Simulation summary

* Ba2EuReO6 [Fm-3m]: r²SCAN (remark: not the ground state) computed band gap 0.00 eV
* NiCu5Al6 [Cmmm], (010) surface, 6.2 Å film: MACE-MPA-0 (machine-learned potential) surface energy per unit area 0.96 J/m²
* PtCo7 [No. 71]: r²SCAN magnetic moment per atom 1.72 μB per atom
* Al3Co2Mn (1 1 0) [No. 123], 8.0 Å thin film: r²SCAN (remark: doubtful) work function φ 4.79 eV
* CdBr2 [R-3m], sheet, 4 layers: HSE06+D3 electron band mass 0.29 mₑ
* AlGa3Ni3Pd [No. 146], neutral Al vacancy defect, 32-site supercell: GGA-PBEsol average DOS within approximately ±0.4 eV of the Fermi level 0.472 states/eV per atom
* Mo5S6Se4 [Cm], sheet, 1 layer: rVV10 cleavage energy E_cl 0.45 J/m²
* FeSn2 [I4/mcm], Ti substituting for Fe, 25% Ti: vdW-DF2 (remark: not the ground state) average DOS within approximately ±0.4 eV of the Fermi level 0.614 states/eV per atom, electron spin polarization in an energy window around E_F -21.87 %, net μ_spin per cell 4.354 Bohr magnetons, max. atomic spin moment m_s 2.137 Bohr magnetons
* Sr2IrPt3Ge4 [P-4m2], neutral Sr interstitial, 30-atom cell, from the pure elements: PET-MAD-S 1.6 (machine-learned potential) energy of formation 3.85 eV
* Sn2InFe3 [No. 65]: PET-OMat-S (machine-learned potential) (remark: not the ground state) single-crystal elastic constant C44 50.22 GPa, Poisson's ratio (Voigt–Reuss–Hill average) 0.253, longitudinal acoustic velocity (polycrystalline average) 4.576 km s⁻¹, transverse acoustic velocity v_T in polycrystalline form 2.630 km s⁻¹, Debye temperature (elastic) 331.5 K
* PdV7 [No. 139]: r²SCAN a-axis lattice constant 4.225 Å, unit cell dimension c 11.97 Å
* BaTeSe2 [C2/c], (001) surface, 10.8 Å film: rVV10 E_vac − E_CBM 4.31 eV
* Co4IrRu [No. 38]: HSE06 computed band gap 0.00 eV
* Sn2Mg2Ca2Ba [No. 166]: HISS average DOS within approximately ±0.2 eV of the Fermi level 0.178 states/eV per atom
* dichlorodioxomolybdenum(VI) (MoO2Cl2), N replacing O (site 2 of 2) in a sheet, 25% N doping: LAK work function φ 7.94 eV
* cubic monocalcium silicate perovskite, Sr replacing Ca, 25% Sr doping: LDA computed width of the largest electronic gap close to E_F 4.208 eV, computed energy gap between occupied and unoccupied states 4.208 eV
* W3NbSe7Te [No. 156], neutral Se vacancy defect (site 3 of 7), 48-site supercell: optB88-vdW average DOS within approximately ±0.4 eV of the Fermi level 0.300 states/eV per atom
* In5Sr (10-10) [No. 191], 13.4 Å thin film: HSEsol computed band gap 0.00 eV
* Ga4InAu3Ca2 [No. 115], Cd replacing Ga (site 1 of 3), 5% Cd doping: HSE06 average DOS within approximately ±0.4 eV of the Fermi level 0.366 states/eV per atom
* ZnAgYLa [No. 99], neutral Ag self-interstitial, 32-site supercell: GGA-PBEsol average DOS within approximately ±0.4 eV of the Fermi level 0.858 states/eV per atom
* Zn3Zr4Hf [No. 123], Ta replacing Zr (next to 4 Hf, 4 Zn and 4 Zr), 1/16 substitution: r²SCAN+SOC (remark: doubtful: the cell may not be fully relaxed) average DOS within approximately ±0.4 eV of the Fermi level 0.770 states/eV per atom
* K5HBr4 (1 1 0) [No. 139], 13.0 Å thin film: GGA-PBEsol surface energy per unit area 0.10 J/m²
* CoAgF4 [No. 65]: LDA (remark: not the ground state; doubtful: the moment doesn't fit the electron count, so bands are partly filled on this k-mesh) max. atomic spin moment m_s 2.813 Bohr magnetons
* Bi5Se8 (0 0 1) [No. 216], 17.9 Å thin film: LDA work function φ 5.40 eV
* δ-dinickel silicide, Pt replacing Ni (site 1 of 2), 1/16 substitution: r²SCAN substitution energy E_sub 0.08 eV
* BeCsBr3 [No. 36]: r²SCAN computed band gap 5.31 eV
* SnInY4C2 [No. 187], neutral In self-interstitial, 32-atom simulation cell, with respect to the elemental phases: LDA (remark: doubtful: it includes the strain energy of another functional's geometry) energy of formation -1.39 eV
* NbRuAu [Cmcm], (100) surface, 7.6 Å film: r²SCAN computed band gap 0.00 eV
* AlBaLiF6 (11-20) [No. 149], 7.7 Å thin film: r²SCAN E_vac − E_CBM 1.27 eV
* HgP2 [No. 8]: MS-PBEl computed band gap 0.68 eV
* ZnBa2AsSb [No. 11]: GGA-PBEsol G_H 15.01 GPa, isotropic Young's modulus in the Voigt–Reuss–Hill (VRH) scheme 38.55 GPa, Poisson's ratio (Voigt–Reuss–Hill average) 0.284
* SnGeSeTe [P3m1], neutral Te vacancy (site 1 of 3), 48-atom cell, from the pure elements: GGA-PBEsol energy of formation 1.97 eV